DFT results

diamond-cubic germanium, complex of an O interstitial and a substitutional S dopant (O_i–S_Ge), at the measured lattice, charge +1, spin 1/2, about C1 symmetry, nucleus: Ge with 4 Ge at 2.44 to 2.45 Å, 6.11 Å from the atom with the most spin | r²SCAN on HSE06 geometries (remark: the isotropic part lacks core polarization) | ⁷³Ge Fermi contact hyperfine interaction: -16.4 MHz | ⁷³Ge anisotropic hf coupling A_aniso (A∥ = A_iso + 2A_aniso): -0.97 MHz